Calculated properties

Ca$_8$PtIn$_2$ (C2/m), (001) slab, 20.2 Å film / DFT (PBEsol) / D(E) averaged from about 0.2 eV below to about 0.2 eV above E$_F$: 0.977 states/eV per atom
HfZrBiSb (P-3m1), Ge substituting for Sb (next to 6 Zr), 1 in 8 / hybrid DFT (HSE06) / energy of substitution: -0.73 eV
pilsenite (Bi$_4$Te$_3$) (R$\bar{3}$m), Lu$_{\mathrm{Bi}}$ (3-fold site), 1 in 16 / optB88-vdW (remark: doubtful: it includes the strain energy of another functional's geometry) / energy of substitution: -0.55 eV
SrCoRuGe2 (I-4m2), (100) surface, 8.2 Å film / TM / electron affinity χ: 3.95 eV
Sr$_2$Pd$_2$Ga (C2/c), (100) slab, 9.8 Å film / DFT (PBEsol) / D(E) averaged from about 0.2 eV below to about 0.2 eV above E$_F$: 0.514 states/eV per atom
Al$_2$O$_3$ (alumina) (Pbcn), Pd$_{\mathrm{Al}}$, 1 in 16 / DFT (PBEsol) / net magnetic moment of the simulation cell (spin only): 1 μ_B / largest on-site spin moment: 0.524 μ_B
Ti$_2$RhNiSb$_2$ (R3m), (11$\bar{2}$0) slab, 4.2 Å film / hybrid DFT (HSE06) / largest on-site spin moment: 0.687 μ_B
YMn2PN (Cmcm), (100) surface, 5.4 Å film / DFT (r2SCAN) / mean NN distance: 2.073 Å / slab thickness d between the centres of the outermost atoms: 3.682 Å / closest atom–atom distance: 1.850 Å
MgSc$_2$Zn (Fm$\bar{3}$m), (110) slab, 4.8 Å film / BEEF-vdW / surface energy per unit area: 1.08 J m-2
Zr$_2$Ta$_2$Rh (I4/mmm), (110) slab, 9.4 Å film / BLYP / work function φ: 3.77 eV
ScHfRuCo (P4mm), (110) slab, 6.7 Å film / DFT (PBEsol) / mean NN distance: 2.633 Å / slab thickness d between the centres of the outermost atoms: 4.584 Å / closest atom–atom distance: 2.518 Å
Cd2Sn2PSb3 (C2), In substituting for Sn, 1 in 8 / DFT-LDA (remark: doubtful: it includes the strain energy of another functional's geometry) / energy of substitution: 0.04 eV
YV$_4$Fe$_8$ (I4/mmm) / DFT (PBEsol) / length of lattice vector a: 8.294 Å / lattice parameter c: 4.649 Å [experiment: a = 8.529, c = 4.796 Å (ThMn12 type)]
Ca$_3$Zn$_9$InGa$_2$ (Fmm2) / DFT (r2SCAN) / D(E) averaged from about 0.4 eV below to about 0.4 eV above E$_F$: 0.384 states/eV per atom / excess enthalpy over a mechanical mixture of I4mm CaZn$_3$Ga and I4mm CaZn$_3$In: -1.800 meV per atom
Pd$_4$AuZn$_5$ (P4/mmm), (110) slab, 8.1 Å film / DFT (PBEsol) / work function φ: 4.68 eV
Pb3SnS4 (C2/m), (010) surface, 4.1 Å film / hybrid DFT (HSE06) / computed bandgap energy: 2.23 eV
NbCuAl (I4mm), neutral V$_{\mathrm{Nb}}$, 27-atom cell, from the pure elements / DFT (r2SCAN) / formation enthalpy: 2.56 eV
CaScNi2Al4 (Amm2), (010) surface, 4.0 Å film / DFT (r2SCAN) / mean NN distance: 2.474 Å / slab thickness d between the centres of the outermost atoms: 2.758 Å / closest atom–atom distance: 2.386 Å
BaScCuSe$_3$ (P2$_1$/m), (010) slab, 4.0 Å film / DFT (r2SCAN) / electron affinity χ: 2.82 eV
AgZn$_4$ (I4/mmm), neutral V$_{\mathrm{Zn}}$ (next to 12 Zn), 25-atom cell, Ag-rich / DFT (r2SCAN) (remark: doubtful) / formation enthalpy: 0.36 eV
Pt$_5$AgSi (P4/mmm), neutral V$_{\mathrm{Pt}}$ (11-fold site), 28-atom cell / DFT (PBEsol) / D(E) averaged from about 0.4 eV below to about 0.4 eV above E$_F$: 0.720 states/eV per atom
HfNiGe2 (Pmn21), (100) surface, 7.8 Å film / DFT-LDA / work function φ: 4.30 eV
Cs$_2$AuCuSeS (P1) / hybrid DFT (HSE06) / length of lattice vector a: 5.447 Å / cell length b: 5.443 Å / lattice parameter c: 8.174 Å / mass per unit volume: 4.632 g cm⁻³ / mean NN distance: 2.687 Å / avg. distance from S to its 2 NNs: 2.250 Å
TiTaMo$_2$ (P4mm) / EAM (force field) (remark: without LO-TO splitting) / highest Γ-point phonon frequency: 258 cm-1